First-principles data

With TM, we obtain for the (110) surface of Nb8Rh (space group I4/mmm) (6.8 Å film) a DOS within ~0.2 eV of EF of 1.182 states/eV per atom.
Calculations on Nb8W (space group I4/mmm) with r2SCAN yield a DOS within ~0.2 eV of EF of 1.258 states/eV per atom.
Calculations on a (10-10)-cut slab of Zr6CO2 (about 15 Å thick, orientation given in the ordered crystal's axes, with selenium in place of the outermost oxygen) with LDA yield a DOS within ~0.2 eV of EF of 0.857 states/eV per atom.
With LDA, we obtain for a (010)-oriented surface of Nb8Ir (space group Fmmm) (9.7 Å slab) a DOS within ~0.2 eV of EF of 1.049 states/eV per atom.
With PBEsol, we obtain for a (11-20)-oriented surface of ZrTiNb2N4 (space group P3m1) (6.0 Å slab) a DOS within ~0.2 eV of EF of 0.680 states/eV per atom.
With LDA, we obtain for a (110)-oriented surface of CrAs2 (space group C2/m) (8.8 Å slab) (remark: doubtful) a DOS within ~0.2 eV of EF of 0.910 states/eV per atom.
With BEEF-vdW, we obtain for a (100)-oriented surface of LaPdNiSb2 (space group P4/nmm) (4.6 Å slab) a DOS within ~0.2 eV of EF of 0.572 states/eV per atom.
With LDA, we obtain for a (001)-oriented surface of TiVSi4 (space group C2/m) (14.2 Å slab) a DOS within ~0.2 eV of EF of 0.422 states/eV per atom.
With LDA (VWN), we obtain for WFe3 (space group Pm-3m) a DOS within ~0.2 eV of EF of 1.315 states/eV per atom, a mean Fermi velocity ⟨vF⟩ of 2.737 10⁵ m/s, a spin polarization near EF of -26.06 % and a largest atomic spin magnetic moment of 0.446 μ_B.
With r2SCAN, we obtain for a (001)-oriented surface of Ca3RhCu (space group Pmmn) (12.9 Å slab) a DOS within ~0.2 eV of EF of 0.373 states/eV per atom.
With optB88-vdW, we obtain for a (110)-oriented surface of VPd2Au2 (space group I4/mmm) (5.9 Å slab) a DOS within ~0.2 eV of EF of 0.917 states/eV per atom.
Calculations on a (11-20)-oriented surface of SrNiAl2 (space group R3m) (4.2 Å slab) with vdW-DF3-opt1 (remark: doubtful) yield a DOS within ~0.2 eV of EF of 0.893 states/eV per atom.
Calculations on a (11-20)-oriented surface of TaNbCN (space group P3m1) (7.4 Å slab) with rev-vdW-DF2 yield a DOS within ~0.2 eV of EF of 0.630 states/eV per atom.
Calculations on a (010)-oriented surface of Fe4Co3PtNi2 (space group Amm2) (7.2 Å slab) with HSE06 yield a DOS within ~0.2 eV of EF of 0.251 states/eV per atom, a spin polarization near EF of -28.84 % and a largest atomic spin magnetic moment of 3.434 μ_B.
With TASK, we obtain for the (100) surface of V2O3 (space group C2/m) (9.9 Å film) a DOS within ~0.2 eV of EF of 0.467 states/eV per atom.
With WC, we obtain for a (110)-oriented surface of WNi2 (space group Immm) (6.4 Å slab) a DOS within ~0.2 eV of EF of 0.763 states/eV per atom.
With PBEsol, we obtain for a (11-20)-oriented surface of Ta2W2Mo (space group R-3m) (9.0 Å slab) a DOS within ~0.2 eV of EF of 0.743 states/eV per atom.
With PBEsol, we obtain for a (010)-oriented surface of Y6As5Bi (space group C2/m) (12.4 Å slab) a DOS within ~0.2 eV of EF of 0.194 states/eV per atom.
With WC, we obtain for TiNi4 (space group I4/m) a DOS within ~0.2 eV of EF of 1.293 states/eV per atom.
With PBEsol, we obtain for a (10-10)-oriented surface of TaIrCo (space group P63/mmc) (11.0 Å slab) a DOS within ~0.2 eV of EF of 0.728 states/eV per atom.
With r2SCAN, we obtain for a (001)-cut slab of MoNi2 (~8 Å thick ({0001} of the parent hexagonal lattice), outermost Ni replaced by Pt) a DOS within ~0.2 eV of EF of 0.692 states/eV per atom.
Calculations on a (001)-oriented surface of Y2Al3Si2 (space group C2/m) (19.3 Å slab) with mBEEF yield a DOS within ~0.2 eV of EF of 0.372 states/eV per atom.
Calculations on a (110)-oriented surface of TaW4Ir5 (space group P4/mmm) (7.8 Å slab) with r2SCAN yield a DOS within ~0.2 eV of EF of 0.880 states/eV per atom.
Calculations on the (100) surface of Hf5CN4 (space group C2/m) (9.2 Å film) with r²SCAN+SOC yield a DOS within ~0.2 eV of EF of 0.253 states/eV per atom.
With r2SCAN, we obtain for the (001) surface of CaAg4P2 (space group P42/mnm) (10.2 Å film) a DOS within ~0.2 eV of EF of 0.182 states/eV per atom.
With r2SCAN, we obtain for the (010) surface of V2Rh3 (space group Immm) (5.4 Å film) a DOS within ~0.2 eV of EF of 1.049 states/eV per atom and a spin polarization near EF of 11.11 %.
Calculations on the (100) surface of V5Si (space group Cmmm) (6.1 Å film) with MVS yield a DOS within ~0.2 eV of EF of 1.039 states/eV per atom.
Calculations on a (111)-oriented surface of L12 NbRh3 (6.7 Å slab) with r²SCAN+SOC yield a DOS within ~0.2 eV of EF of 1.000 states/eV per atom.
Calculations on a (110)-oriented surface of ScPtAgZn (space group F-43m) (6.8 Å slab) with LDA yield a DOS within ~0.2 eV of EF of 0.615 states/eV per atom.
Calculations on a (110)-oriented surface of Ta2MoMn (space group P4/mmm) (6.6 Å slab) with HSEsol yield a DOS within ~0.2 eV of EF of 0.674 states/eV per atom and a largest atomic spin magnetic moment of 3.814 μ_B.
With r2SCAN, we obtain for a (10-11)-oriented surface of AgCu8 (space group R-3) (3.8 Å slab) a DOS within ~0.2 eV of EF of 0.306 states/eV per atom.
Calculations on ScNiAl (space group P-62m) with r2SCAN (remark: doubtful) yield a DOS within ~0.2 eV of EF of 0.697 states/eV per atom.